Computed values

rhombohedral CaBi2HfO6 (space group No. 146), biaxial ε∥ = -3.6%, (0001) plane by HSE06 (remark: without LO-TO splitting) → maximum zone-center phonon frequency (no LO-TO splitting) 686 cm⁻¹
K3GaP2O8 (space group C2/m) by MACE-MPA-0 (machine-learned potential) (remark: without LO-TO splitting) → maximum zone-center phonon frequency (no LO-TO splitting) 1076 cm⁻¹
tetragonal AgTi4 (space group No. 139), sheared by +1.5% between the [100] and [001] axes by HSE06 (remark: without LO-TO splitting) → maximum zone-center phonon frequency (no LO-TO splitting) 272 cm⁻¹
trigonal BaSnSeO6 (space group No. 149) by PBEsol (remark: without LO-TO splitting) → maximum zone-center phonon frequency (no LO-TO splitting) 654 cm⁻¹
Sc2B3C (space group Imm2) by PBEsol (remark: without LO-TO splitting) → maximum zone-center phonon frequency (no LO-TO splitting) 918 cm⁻¹
tetragonal RhNiZn2 (space group No. 123) by SOGGA (remark: without LO-TO splitting) → maximum zone-center phonon frequency (no LO-TO splitting) 288 cm⁻¹
NbWSiC3 (space group P3m1), +0.8% biaxial strain in the (10-10) plane by PET-OMat-S (machine-learned potential) (remark: without LO-TO splitting) → maximum zone-center phonon frequency (no LO-TO splitting) 704 cm⁻¹
Ni2AuCd (space group P4/mmm), -0.5% uniaxial strain along [100] by HSE06 (remark: without LO-TO splitting) → maximum zone-center phonon frequency (no LO-TO splitting) 219 cm⁻¹
ScGaN2 (space group P3m1), -4.5% uniaxial strain along [1-100] by PBEsol (remark: without LO-TO splitting) → maximum zone-center phonon frequency (no LO-TO splitting) 632 cm⁻¹
orthorhombic V5Ni (space group No. 65), P = 4.5 GPa by PBEsol (remark: without LO-TO splitting) → maximum zone-center phonon frequency (no LO-TO splitting) 315 cm⁻¹
rhombohedral ordered AlP0.5As0.5 (space group No. 166), biaxial ε∥ = +1.6%, (0001) plane by r2SCAN (remark: without LO-TO splitting) → maximum zone-center phonon frequency (no LO-TO splitting) 351 cm⁻¹
cubic NbVMo2 (space group No. 225) by PBEsol (remark: without LO-TO splitting) → maximum zone-center phonon frequency (no LO-TO splitting) 278 cm⁻¹
AgAlSnS4 (space group I-4), on the lattice of AgAlSnSe4 by r2SCAN (remark: without LO-TO splitting) → maximum zone-center phonon frequency (no LO-TO splitting) 402 cm⁻¹
rhombohedral ordered In0.2Ga0.8P0.2As0.8 (space group No. 160), P = 3 GPa by PBEsol (remark: without LO-TO splitting) → maximum zone-center phonon frequency (no LO-TO splitting) 370 cm⁻¹
rhombohedral Y2Ga2Se (space group No. 166) by PBEsol (remark: without LO-TO splitting) → maximum zone-center phonon frequency (no LO-TO splitting) 271 cm⁻¹
cubic Pt7Ni (space group No. 225) by PBEsol (remark: without LO-TO splitting) → maximum zone-center phonon frequency (no LO-TO splitting) 214 cm⁻¹
rhombohedral MgLa2GeO6 (space group No. 148) by r2SCAN (remark: without LO-TO splitting) → maximum zone-center phonon frequency (no LO-TO splitting) 725 cm⁻¹
rhombohedral CdBiSbTe (space group No. 160) by r2SCAN (remark: without LO-TO splitting) → maximum zone-center phonon frequency (no LO-TO splitting) 164 cm⁻¹
trigonal MgYNi2Si2 (space group No. 164) by PBEsol (remark: without LO-TO splitting) → maximum zone-center phonon frequency (no LO-TO splitting) 367 cm⁻¹
monoclinic ordered LaAl0.25Ga0.75 (space group No. 8), biaxial ε∥ = +2%, (001) plane by PBEsol (remark: without LO-TO splitting) → maximum zone-center phonon frequency (no LO-TO splitting) 270 cm⁻¹
rhombohedral LiScSn2O6 (space group No. 146), uniaxial strain ∥ [0001]: +2.4%, transverse dimensions constant by HSE06 (remark: without LO-TO splitting) → maximum zone-center phonon frequency (no LO-TO splitting) 697 cm⁻¹
rhombohedral Pb2Te3 (space group No. 166) by r2SCAN+rVV10 (remark: without LO-TO splitting) → maximum zone-center phonon frequency (no LO-TO splitting) 117 cm⁻¹
rhombohedral NaIO3 (space group No. 160) by r2SCAN+D4 (remark: without LO-TO splitting) → maximum zone-center phonon frequency (no LO-TO splitting) 756 cm⁻¹
cubic ZrRuTe (space group No. 216), +2.4% uniaxial strain parallel to [111] by PBEsol (remark: without LO-TO splitting) → maximum zone-center phonon frequency (no LO-TO splitting) 214 cm⁻¹